formula & space group & functional & result \\
\hline
SrCdTc₂O₈ & I-4 & DFT-r2SCAN & occupation n_4d per Cd atom 9.9; barycentre of the filled part of the Cd 4d band referenced to the valence band edge E$_v$ -8.74 eV; occupation n_4d per Tc atom 4.4; barycentre of the filled part of the Tc 4d band referenced to the valence band edge E$_v$ -6.38 eV; occupation n_2p per O atom 4.8; barycentre of the filled part of the O 2p band referenced to the valence band edge E$_v$ -4.76 eV \\
Si & P2221 & DFT-r2SCAN & occupation n_3p per Si atom 2.8; barycentre of the filled part of the Si 3p band referenced to the valence band edge E$_v$ -3.29 eV \\
C$_{12}$H$_6$N$_4$O$_2$S$_2$ & P2$_1$/c, No. 14 & r2SCAN+rVV10 & occupation n_2p per N atom 3.3; barycentre of the filled part of the N 2p band referenced to the valence band edge E$_v$ -4.26 eV; occupation n_3p per S atom 3.7; barycentre of the filled part of the S 3p band referenced to the valence band edge E$_v$ -3.61 eV \\
TiAg$_3$ & P4/nmm, No. 129 & DFT-r2SCAN & occupation n_3d per Ti atom 2.9; occupied Ti 3d band center relative to the Fermi level -1.30 eV; occupation n_4d per Ag atom 9.9; occupied Ag 4d band center relative to the Fermi level -4.86 eV \\
RbInHfCl$_6$ & P-31c, No. 163 & r2SCAN+rVV10 & occupation n_4p per Rb atom 6.0; barycentre of the filled part of the Rb 4p band referenced to the valence band edge E$_v$ -9.66 eV; occupation n_5s per In atom 1.9; barycentre of the filled part of the In 5s band referenced to the valence band edge E$_v$ -1.86 eV; occupation n_5p per In atom 0.7; occupation n_5d per Hf atom 2.4 \\
LaPd$_3$In$_2$ & Pnma, No. 62 & DFT-r2SCAN & occupation n_5s per In atom 1.1; occupied In 5s band center relative to the Fermi level -6.01 eV; occupation n_5p per In atom 2.0; occupied In 5p band center relative to the Fermi level -2.89 eV \\
La$_4$GeN$_2$ & Cmcm, No. 63 & DFT-r2SCAN & occupation n_4p per Ge atom 2.9; occupied Ge 4p band center relative to the Fermi level -1.52 eV; occupation n_2p per N atom 3.9; occupied N 2p band center relative to the Fermi level -2.85 eV \\
Y4BiP2 & Cmcm & r2SCAN+rVV10 & occupation n_4d per Y atom 2.1; occupation n_6s per Bi atom 1.6; occupied Bi 6s band center relative to the Fermi level -11.25 eV; occupation n_6p per Bi atom 3.8; occupied Bi 6p band center relative to the Fermi level -2.76 eV; occupation n_3p per P atom 3.9 \\